First-principles data

LDA gives LaAuAl₅ [P4/mmm] an energy of formation of -0.4 eV/atom.
r²SCAN gives PbZn₂CdSe₂Te₂ [Cm] (remark: doubtful: this method may have relaxed the cell to another structure than the given one) a lowest optical phonon at the zone centre (negative if imaginary) of 25.42 cm⁻¹.
DD-RSH-CAM gives ZnSnF₆ (zinc hexafluorostannate) [R3̄] (under biaxial strain of -1.5% in the (0001) plane) a theoretical band gap of 10.7 eV.
SevenNet-0 (machine-learned potential) gives YRu2Zn2C [P4/mmm] a bulk modulus of 146 GPa.
GGA-PBEsol predicts that Ba₂IrCu [R3m] (P = 2 GPa) has a density of states within about 0.2 eV of the Fermi level of 0.396 states/eV per atom.
MACE-MPA-0 (machine-learned potential) gives K2SrZn2S4 [C2/m] a lowest optical phonon at the zone centre (negative if imaginary) of 52.17 cm⁻¹.
GGA-PBEsol gives Mg4Se3O5 [R3] a hole mass (harmonic mean over directions) of 1.697 m_e and a highest zone-centre vibration of the computed cell of 766.9 cm⁻¹.
rev-vdW-DF2 gives H₂Ba₂SOI₂ [Cm] (remark: doubtful) a hole mass (harmonic mean over directions) of 3.127 m_e.
HSE06 predicts that CsTaF₆ (caesium hexafluorotantalate) [Fm3̄m] has a volume of 30 Å³/atom.
r²SCAN predicts that ZrWTiN2 [Cc] has a theoretical band gap of 0.0 eV.
TM gives WMoIrRh [Pmmm] a volume of 15 Å³/atom.
r²SCAN predicts that MnCoZn₄ [P4/mmm] (uniaxial [100] strain of -3%, laterally clamped) has a net moment of 0.8 μB/atom.
GGA-PBEsol predicts that InGa₂P₃ [I4̄m2] (P = 4 GPa) (remark: without LO-TO splitting) has a top optical phonon of 376 cm-1.
PBEsol+DMFT gives Pt₂Ni₂GeSi [P4mm] a largest lasting moment of a d shell in the paramagnet of 0.000 μB, a largest instantaneous moment of a d shell of 0.955 μB and a mass enhancement of the quasiparticles of 1.102.
PET-OMat-S (machine-learned potential) predicts that NiInGe [F4̄3m] has a longitudinal speed of sound in a polycrystal of 4.141 km/s, a transverse speed of sound in a polycrystal of 1.849 km/s and an elastic Debye temperature of 237.6 K.
GGA-PBEsol predicts that CdZn₂O₃ [P3m1] (remark: without LO-TO splitting) has a top optical phonon of 559 cm-1.
HSE06 predicts that RbNaPH [P3m1] has an energy of formation of -0.4 eV/atom.
PET-MAD-S 1.6 (machine-learned potential) gives In₅GaN₆ [P3m1] a mean lattice thermal conductivity at 300 K of 49.29 W/(m K), a lattice thermal conductivity across the c axis at 300 K of 54.35 W/(m K), a lattice thermal conductivity along the c axis at 300 K of 39.15 W/(m K) and a mean lattice thermal conductivity at 300 K with a single isotope of each element of 49.92 W/(m K).
PET-OMAD-S (machine-learned potential) predicts that InGa₂Al₃As₄Sb₂ [Cm] (+1.5% [100] uniaxial strain) (remark: without LO-TO splitting) has a top optical phonon of 341 cm-1.
EV93 predicts that MgHg2MnTe4 [P-4m2] (remark: not the ground state) has a largest spin moment on one atom of 4.314 μB.
r²SCAN predicts that TaZn2Al [P4/mmm] has a lowest optical phonon at the zone centre (negative if imaginary) of 147.6 cm⁻¹.
GGA-PBEsol gives BaMg₂Ge₂ [Fmmm] a lattice constant a of 6.533 Å, a lattice constant b of 6.541 Å, a lattice constant c of 11.33 Å, a density of 4.545 g/cm³, a mean distance to the nearest neighbour of 2.850 Å and a mean distance from Mg to its 4 nearest neighbours of 2.774 Å.
SevenNet-l3i5 (machine-learned potential) predicts that Hf₂PdCu₂ [I4/mmm] (remark: without LO-TO splitting) has a top optical phonon of 194 cm-1.
LDA predicts that PdIn [Pm3̄m] has a density of states within about 0.4 eV of the Fermi level of 0.336 states/eV per atom.
GGA-PBEsol gives Sc2SiGeO7 [Cm] (-0.75% biaxial strain in the (001) plane) a static permittivity of 12.
mBJ predicts that KGaSiSeS₃ [P1] (remark: doubtful) has a hole mass (harmonic mean over directions) of 3.443 m_e.
HSE06 predicts that TaCu₂Al₃ [P4/mmm] has a theoretical band gap of 0.0 eV.
optPBE-vdW predicts that Si₅C [P3m1] has an energy of formation of 0.3 eV/atom.
r²SCAN gives SrAlN [P4/nmm] a volume of 19 Å³/atom.
GGA-PBEsol gives Ti5Rh3 [P4/mmm] a lowest optical phonon at the zone centre (negative if imaginary) of 85.83 cm⁻¹, a resistivity from phonons at 300 K (in the basal plane) of 36.27 μΩ cm, a resistivity from phonons at 300 K (along c) of 143.4 μΩ cm, an electron-phonon coupling constant λ of 0.583 and an electrons' mean free path at 300 K of 3.637 nm.
HSE06 predicts that CMn₂ [P3̄m1] (remark: without LO-TO splitting) has a top optical phonon of 559 cm-1.
HSE06 predicts that Co3Ga2Ge [Cmmm] (+1.2% shear strain between [100] and [001]) has a net moment of 0.4 μB/atom.